{"compound": "PtCoN", "space_group": "P4/mmm", "method": "r²SCAN", "compression modulus [GPa]": 235}
{"compound": "CuLa2N3(110) slab", "space_group": "Immm", "method": "r2SCAN+rVV10", "surface energy σ [J m⁻²]": 1.21}
{"compound": "TaBi12O20", "space_group": "I23", "method": "r2SCAN+rVV10", "cell volume per atom [Å^3/atom]": 16.2}
{"compound": "terbium pyrogermanate", "space_group": "Fd-3m", "method": "HSE", "remark": "4f levels left out", "calculated energy gap [eV]": 5.05}
{"compound": "Ru3Th", "space_group": "R-3m", "method": "r²SCAN", "magnetic moment [μB per atom]": 0.00}
{"compound": "RaRu(SO4)2", "space_group": "P-3", "method": "HSE", "calculated energy gap [eV]": 4.02}
{"compound": "Al14Ga8MnMg2Sr8Li7N31", "space_group": "P1", "method": "HSE", "calculated energy gap [eV]": 2.98}
{"compound": "ZnIr2Mg2(100) slab", "space_group": "Immm", "method": "r²SCAN", "remark": "on (100), C next to Mg, H to Ir", "DFT-r2SCAN energy of side-by-side CH4 dissociation products [eV]": 0.32}
{"compound": "LuZrGa4", "space_group": "Imm2", "method": "r²SCAN", "cell volume per atom [Å^3/atom]": 18.1}
{"compound": "AcBaSiO3N(010) slab", "space_group": "Pnma", "method": "r²SCAN", "surface energy σ [J m⁻²]": 1.09}
{"compound": "CaRb3IO6", "space_group": "R-3c", "method": "r²SCAN", "compression modulus [GPa]": 45}
{"compound": "NiAgAl", "space_group": "P4mm", "system": "(001) surface, slab: large", "method": "RPBE", "energy of oxygen adsorption with the revised Perdew–Burke–Ernzerhof (RPBE) functional [eV]": 1.27}
{"compound": "BeBaSiO2F4", "space_group": "P-1", "method": "r²SCAN", "formation enthalpy [eV atom⁻¹]": -3.59}
{"compound": "iron(II) oxide", "space_group": "P-1", "method": "r2SCAN+U+rVV10", "formation enthalpy [eV atom⁻¹]": -1.45, "lab value": "FeO (NaCl type, Fm-3m): formation enthalpy -266 kJ/mol"}
{"compound": "ZrCuTlS3", "space_group": "Cmcm", "system": "neutral point defect v_{Cu}", "method": "r²SCAN", "net moment change per monovacancy (ΔM_vac) [μ_B]": 0.00}
{"compound": "Mg3V9O16", "space_group": "P-4m2", "method": "r²SCAN", "formation enthalpy [eV atom⁻¹]": -2.71}
{"compound": "NdLa3Si4O5N6", "space_group": "P213", "method": "GGA-PBEsol", "formation enthalpy [eV atom⁻¹]": -2.23}
{"compound": "Be3Cu2Ni(10-13) slab", "space_group": "P-3m1", "system": "without spin polarization", "method": "r²SCAN", "surface energy σ [J m⁻²]": 2.20}
{"compound": "Sc2ON2H2(0001) slab", "space_group": "P-3m1", "method": "r2SCAN+rVV10", "IE (semilocal DFT) [eV]": 4.91, "semi-local DFT electron affinity (EA) [eV]": 1.82}
{"compound": "Zn3Tl2S4", "space_group": "C222", "method": "r²SCAN", "magnetic moment [μB per atom]": 0.00}
{"compound": "Al10Zn6B", "space_group": "P-3m1", "method": "r²SCAN", "cell volume per atom [Å^3/atom]": 14.8}
{"compound": "In2SnO5", "space_group": "Cmcm", "system": "(110) surface", "method": "r²SCAN", "ionization potential (IP) [eV]": 6.74}
{"compound": "ordered Ba0.25Ca0.75O2", "space_group": "P2/c", "method": "r²SCAN", "modulus of rigidity [GPa]": 44, "E [GPa]": 113}
{"compound": "W2ScCuO8", "space_group": "C2/c", "method": "r²SCAN", "compression modulus [GPa]": 138}
{"compound": "Ga2InOs(101) slab", "space_group": "P-421m", "method": "r2SCAN+rVV10", "remark": "may be polar", "surface energy σ [J m⁻²]": 1.72}
{"compound": "Ac3VO7", "space_group": "P63", "system": "Sr on Ac's site", "method": "r2SCAN, against HSE06's band edges", "acceptor level position above Ev [eV]": 1.14, "depth ΔE of the deepest defect level from the closer of Ec and Ev [eV]": 1.14}
{"compound": "Cs3Mo2O8", "space_group": "P1", "method": "r2SCAN+U", "cell volume per atom [Å^3/atom]": 22.2}
{"compound": "CuNiF6", "space_group": "P-1", "method": "HSE", "calculated energy gap [eV]": 1.89}
{"compound": "Co3FeMo4Si4", "space_group": "Pm", "method": "r²SCAN", "magnetic moment [μB per atom]": 0.26}
{"compound": "Ti3Co4Sb3", "space_group": "Imm2", "system": "(011) surface", "method": "r²SCAN", "surface energy σ [J m⁻²]": 1.72}
{"compound": "scandium aluminate(100) slab", "space_group": "C2/m", "method": "the study of adsorption in HSE06 (starting from r2SCAN's structures)", "HSE06 adsorption energy of F [eV]": 2.40}
{"compound": "In3Te2", "space_group": "P-3m1", "method": "r2SCAN+rVV10", "cell volume per atom [Å^3/atom]": 30.5}